DFT results

Within r2SCAN+U, olivine LiCoAsO4 is found to have an electron mass (along c) of 0.44 m_e, an electron mass (along a) of 0.52 m_e and an electron mass (along b) of 0.52 m_e.

Li8FeO6 (space group P-1) was studied in r2SCAN+U, where its electron mass (at 3° from c) equals 3.0 m_e, its electron mass (at 2° from a) equals 5.5 m_e and its electron mass (at 3° from the normal to the ac plane) equals 43 m_e.

SnN2Se2 (space group C2/m) was studied in r2SCAN+rVV10, where its electron mass (along a) equals 0.29 m_e, its electron mass (along b) equals 0.37 m_e and its electron mass (normal to the ab plane) equals 8.6 m_e.

Within r²SCAN, CeNF (space group P4/nmm) is found to have an electron mass (in the ab plane) of 15 m_e and an electron mass (along c) of 15 m_e.

Gd2VO4(PO4) (space group No. 119) was studied in r²SCAN, where its electron mass (in the ab plane) equals 1.8 m_e and its electron mass (along c) equals 2.6 m_e.

Dy2Ti2O5Se2 (space group I4/mmm) was studied in r²SCAN, where its electron mass (in the ab plane) equals 0.61 m_e.

Cd2Ru(CN)6 (space group No. 162) was studied in r²SCAN, where its electron mass (in the ab plane) equals 0.85 m_e and its electron mass (along c) equals 0.84 m_e.

Within r2SCAN+rVV10, Cs2BaPb2Se4 (space group No. 12) is found to have an electron mass (along b) of 0.18 m_e, an electron mass (normal to the ab plane) of 0.58 m_e and an electron mass (along a) of 2.4 m_e.

Within r2SCAN+rVV10, Cs2S2 (space group P41212) is found to have an electron mass (in the ab plane) of 2.0 m_e and an electron mass (along c) of 2.6 m_e.

Within r2SCAN+rVV10, K3Tb2TmSe6 (space group C2/m) is found to have an electron mass (along a) of 0.45 m_e, an electron mass (along b) of 0.45 m_e and an electron mass (normal to the ab plane) of 0.71 m_e.

Tb(HCO2)3 (space group No. 160) was studied in r²SCAN, where its electron mass (in the ab plane) equals 1.2 m_e and its electron mass (along c) equals 1.6 m_e.

Within r2SCAN+rVV10, C11H11NO4S (space group No. 2) is found to have an electron mass (at 10° from [10−1]) of 2.6 m_e, an electron mass (at 18° from [110]) of 20 m_e and an electron mass (at 21° from [1−10]) of 36 m_e.

PmO(OH) (space group No. 11) was studied in r²SCAN, where its electron mass (along b) equals 0.41 m_e, its electron mass (normal to the bc plane) equals 0.51 m_e and its electron mass (along c) equals 0.59 m_e.

Within r2SCAN+rVV10, KCuGa2Cl8 (space group No. 147) is found to have an electron mass (in the ab plane) of 0.49 m_e and an electron mass (along c) of 0.51 m_e.

TbScS3 (space group Pnma) was studied in r²SCAN, where its electron mass (along c) equals 0.92 m_e, its electron mass (along b) equals 1.3 m_e and its electron mass (along a) equals 2.4 m_e.

Within r2SCAN+rVV10, Sr5Te4S (space group No. 139) is found to have an electron mass (in the ab plane) of 0.32 m_e and an electron mass (along c) of 0.61 m_e.

Within r²SCAN, LaAcNpN4 (space group I4mm) is found to have an electron mass (in the ab plane) of 0.80 m_e and an electron mass (along c) of 0.89 m_e.

Within r2SCAN+rVV10, PbSeBr6 (space group No. 148) is found to have an electron mass (in the ab plane) of 0.62 m_e and an electron mass (along c) of 0.91 m_e.

Tl2GeIBrCl2 (space group No. 107) was studied in r2SCAN+rVV10, where its electron mass (in the ab plane) equals 0.21 m_e and its electron mass (along c) equals 7.7 m_e.

C38H30N2O2 (space group No. 2) was studied in r2SCAN+rVV10, where its electron mass (at 6° from a) equals 5.3 m_e and its electron mass (at 6° from the normal to the ac plane) equals 36 m_e.

Within r2SCAN+rVV10, Tl4InSbCl12 (space group No. 123) is found to have an electron mass (in the ab plane) of 0.74 m_e and an electron mass (along c) of 0.90 m_e.

Ra2AgScO4 (space group No. 123) was studied in r²SCAN, where its electron mass (in the ab plane) equals 1.9 m_e and its electron mass (along c) equals 1.3 m_e.

MgPtF6 (space group No. 148) was studied in r²SCAN, where its electron mass (in the ab plane) equals 7.8 m_e and its electron mass (along c) equals 3.6 m_e.

Within r2SCAN+rVV10, NaYSn2Cl8 (space group No. 10) is found to have an electron mass (at 9° from [101]) of 0.57 m_e, an electron mass (along b) of 0.83 m_e and an electron mass (at 12° from [10−1]) of 2.0 m_e.

Within r²SCAN, La2ZnHfO6 (space group R-3) is found to have an electron mass (in the ab plane) of 4.5 m_e and an electron mass (along c) of 2.7 m_e.

Within r2SCAN+rVV10, KTcCl5 (space group No. 2) is found to have an electron mass (along [10−1]) of 0.42 m_e.

Within r²SCAN, Nd5As4O12Cl3 (space group No. 13) is found to have an electron mass (at 10° from a) of 1.1 m_e, an electron mass (at 10° from the normal to the ab plane) of 5.0 m_e and an electron mass (along b) of 6.9 m_e.

NaLiSiAs2 (space group No. 12) was studied in r²SCAN, where its electron mass (along b) equals 0.085 m_e, its electron mass (at 10° from c) equals 0.36 m_e and its electron mass (at 10° from the normal to the bc plane) equals 0.76 m_e.

Within r2SCAN+U+rVV10, MnH10As4O16 (space group No. 2) is found to have an electron mass (at 26° from [111]) of 0.48 m_e, an electron mass (at 20° from [1−10]) of 0.52 m_e and an electron mass (at 9° from [10−1]) of 0.54 m_e.

AgNbBr6 (space group R-3) was studied in r2SCAN+rVV10, where its electron mass (in the ab plane) equals 1.1 m_e and its electron mass (along c) equals 4.0 m_e.

Na3LiPu2Se6 (space group C2/m) was studied in r2SCAN+rVV10, where its electron mass (at 9° from a) equals 5.5 m_e, its electron mass (along b) equals 22 m_e and its electron mass (at 9° from the normal to the ab plane) equals 30 m_e.

Within r2SCAN+rVV10, BaSm2Se4 (space group Pnma) is found to have an electron mass (along b) of 0.31 m_e, an electron mass (along c) of 0.61 m_e and an electron mass (along a) of 1.1 m_e.